Q: What does HSE06 hybrid DFT give for ScZrV2Bi2 in I4mm?
A: The computed bandgap is 0.00 eV.

Q: What does rev-vdW-DF2 give for BaSiF in R-3m (remark: doubtful: the gap is so narrow that the bands may be crossed or inverted)?
A: The computed bandgap is 0.11 eV.